[PBE+D3(BJ)] Al1 P1 S2 Te2 [C2, No. 5], under biaxial strain of +3% in the (001) plane: lattice parameter a = 8.624 Å, length of lattice vector c = 5.987 Å, theoretical density = 3.603 g/cm³, ⟨dNN⟩ = 2.247 Å, d_min(Te–first shell) = 2.469 Å, distance from tellurium to the furthest atom in its first coordination sphere = 2.611 Å
[PBEsol] Hf2 O8 Si1 Ti1 [I-4m2, No. 119]: lattice parameter a = 6.648 Å, length of lattice vector c = 6.144 Å, theoretical density = 6.861 g/cm³, ⟨dNN⟩ = 1.776 Å, distance from hafnium to the furthest atom in its first coordination sphere = 2.330 Å